1. beta-moly disilicide, H_{Si} center: DD-RSH-CAM + a hydrogenic model with r²SCAN's band mass (remark: an unsure finite-size correction; a less sure level; this method missed its lab check) double acceptor level (1-/2-) above E_v 0.00 eV, double acceptor level (1-/2-) below E_c 0.36 eV, triple acceptor level (2-/3-) above E_v 0.02 eV, triple acceptor level (2-/3-) below E_c 0.34 eV
2. oxygen interstitial (O_i) in low-density amorphous InGaZnO₄, density 5.24 g/cc, at a site where it rests at charge 0 as a peroxide ion, with O bonded to Zn at 1.96 Å, Zn at 2.10 Å, In at 2.23 Å, and O bonded to Zn at 2.01 Å, In at 2.32 Å: HSE (remark: a learned potential made the glass; not checked against measurements, and a related check on crystals missed; one site in one model) transition level (0/2-) above E_v 1.70 eV